Simulation summary

Task: estimate the r2SCAN on HSE06 geometries result for a N_Si-Ge_Si pair in silicon (Si) (charge 0, spin 1/2, about C3v symmetry, nucleus: N with 3 Si at 1.84 Å, part of the defect, 3.09 Å from the atom with the most spin) (remark: sensitive to the k-mesh).
Answer: ¹⁴N quadrupole coupling constant e²qQ/h -2.95 MHz and atomic spin population (Voronoi partitioning) 0.075 electrons